First-principles data

With PET-OMat, harmonic (on a structure that the potential relaxed and DFT didn't), we obtain for ScZr2V2F15 (P2/m) a wavenumber of the lowest-lying q = 0 optical phonon computed with an ML potential (negative for an unstable mode) of 39 cm-1, a MLIP highest zone-center phonon frequency without the non-analytical correction of 583 cm-1, a minimum phonon frequency over cell-doubling q-points with a machine-learned interatomic potential (negative values denote imaginary frequencies) of -38 cm-1, a largest imaginary phonon frequency from a machine-learning potential (given as negative, 0 if none) of -38 cm-1 and a MLIP maximum phonon frequency of 629 cm-1.

With a learned potential, harmonic, on a structure that the potential relaxed and DFT didn't, we obtain for Li2CdAl2Te5 (C2) a wavenumber of the lowest-lying q = 0 optical phonon computed with an ML potential (negative for an unstable mode) of 48 cm-1, a MLIP highest zone-center phonon frequency without the non-analytical correction of 357 cm-1, a minimum phonon frequency over cell-doubling q-points with a machine-learned interatomic potential (negative values denote imaginary frequencies) of 31 cm-1, a largest imaginary phonon frequency from a machine-learning potential (given as negative, 0 if none) of 0 cm-1, a MLIP maximum phonon frequency of 374 cm-1 and a mean phonon frequency ⟨ω⟩ (MLIP) of 182 cm-1.

With PET-MAD, harmonic (on a structure that the potential relaxed and DFT didn't), we obtain for TlInF4 (Cmcm) a wavenumber of the lowest-lying q = 0 optical phonon computed with an ML potential (negative for an unstable mode) of 17 cm-1, a MLIP highest zone-center phonon frequency without the non-analytical correction of 548 cm-1, a minimum phonon frequency over cell-doubling q-points with a machine-learned interatomic potential (negative values denote imaginary frequencies) of 21 cm-1, a largest imaginary phonon frequency from a machine-learning potential (given as negative, 0 if none) of 0 cm-1, a MLIP maximum phonon frequency of 579 cm-1 and a mean phonon frequency ⟨ω⟩ (MLIP) of 205 cm-1.

Calculations on ordered Rb0.2K0.8Cl (Pmmn) with PET-OMat, harmonic, on a structure that the potential relaxed and DFT didn't yield a wavenumber of the lowest-lying q = 0 optical phonon computed with an ML potential (negative for an unstable mode) of 8 cm-1, a MLIP highest zone-center phonon frequency without the non-analytical correction of 175 cm-1, a minimum phonon frequency over cell-doubling q-points with a machine-learned interatomic potential (negative values denote imaginary frequencies) of 3 cm-1, a largest imaginary phonon frequency from a machine-learning potential (given as negative, 0 if none) of 0 cm-1, a MLIP maximum phonon frequency of 176 cm-1 and a mean phonon frequency ⟨ω⟩ (MLIP) of 101 cm-1.

With a learned potential, harmonic, on a structure that the potential relaxed and DFT didn't, we obtain for Ta3As2O10F (C2) a wavenumber of the lowest-lying q = 0 optical phonon computed with an ML potential (negative for an unstable mode) of 86 cm-1, a MLIP highest zone-center phonon frequency without the non-analytical correction of 908 cm-1, a minimum phonon frequency over cell-doubling q-points with a machine-learned interatomic potential (negative values denote imaginary frequencies) of 27 cm-1, a largest imaginary phonon frequency from a machine-learning potential (given as negative, 0 if none) of 0 cm-1, a MLIP maximum phonon frequency of 937 cm-1 and a mean phonon frequency ⟨ω⟩ (MLIP) of 383 cm-1.

With a learned potential, harmonic, on a structure that the potential relaxed and DFT didn't, we obtain for ordered Mg0.75Zn0.25S (Pmn21) a wavenumber of the lowest-lying q = 0 optical phonon computed with an ML potential (negative for an unstable mode) of 74 cm-1, a MLIP highest zone-center phonon frequency without the non-analytical correction of 374 cm-1, a minimum phonon frequency over cell-doubling q-points with a machine-learned interatomic potential (negative values denote imaginary frequencies) of 56 cm-1, a largest imaginary phonon frequency from a machine-learning potential (given as negative, 0 if none) of 0 cm-1, a MLIP maximum phonon frequency of 438 cm-1 and a mean phonon frequency ⟨ω⟩ (MLIP) of 243 cm-1.

With PET-MAD, harmonic (on a structure that the potential relaxed and DFT didn't), we obtain for LiCuThSe3 (Cmcm) (element: Li) a wavenumber of the lowest-lying q = 0 optical phonon computed with an ML potential (negative for an unstable mode) of -35 cm-1, a MLIP highest zone-center phonon frequency without the non-analytical correction of 371 cm-1, a minimum phonon frequency over cell-doubling q-points with a machine-learned interatomic potential (negative values denote imaginary frequencies) of -35 cm-1, a largest imaginary phonon frequency from a machine-learning potential (given as negative, 0 if none) of -35 cm-1 and a MLIP maximum phonon frequency of 413 cm-1.

Calculations on C7H12N2Cl2 (Cmcm) with a learned potential, harmonic, on a structure that the potential relaxed and DFT didn't yield a wavenumber of the lowest-lying q = 0 optical phonon computed with an ML potential (negative for an unstable mode) of -179 cm-1, a MLIP highest zone-center phonon frequency without the non-analytical correction of 3212 cm-1, a minimum phonon frequency over cell-doubling q-points with a machine-learned interatomic potential (negative values denote imaginary frequencies) of -181 cm-1, a largest imaginary phonon frequency from a machine-learning potential (given as negative, 0 if none) of -181 cm-1 and a MLIP maximum phonon frequency of 3212 cm-1.